DFT results

- InGaZnO4 with an amorphous structure, In atom (bonded to 5 O; to 6 O without the defect; 1.96 Å from the defect) at an O vacancy (charge 0; the missing O was bonded to 3 In and 1 Ga; nearest metals Ga at 1.8 Å, In at 2.0 Å, In at 2.3 Å, In at 2.6 Å and Ga at 3.6 Å): r2SCAN meta-GGA (remark: not checked against measurements; a learned potential made the glass; it may ionize in a larger cell; with the core hole its sign may differ) ΔE_B(In 1s, initial state) with respect to the pristine-film In average -0.06 eV, initial-state In 1s core-level binding energy shift relative to the same atom in the defect-free structure 0.37 eV